We ran PBEsol+U on MgZnSSe (P3m1) (at 3 GPa) and found that its computed bandgap is 2.27 eV. When AlIn6P3Sb4 (R3m, No. 160) is calculated with PET-OMat-S (machine-learned potential), the lowest optical phonon frequency at Γ (imaginary shown as negative) is 20.95 cm-1.